DFT results

When Ca5ScMg6 (Immm) is calculated with DFT (r2SCAN), the wavelength of the dip in reflectivity is 470 nm and the reflectance at the dip is 52 %.

When intermetallic CaAuGa<sub>3</sub> (No. 107) is calculated with DFT (r2SCAN), the wavelength of the dip in reflectivity is 440 nm and the reflectance at the dip is 55 %.